{"compound": "YAuO2", "space_group": "No. 194", "system": "+3% strain along [11-20], no Poisson relaxation", "method": "PBEsol", "hole mass (harmonic mean over directions) [m_e]": 0.786, "energy relative to the unstrained cell [meV/atom]": 7.200, "uniaxial stress, positive in tension [GPa]": 4.938}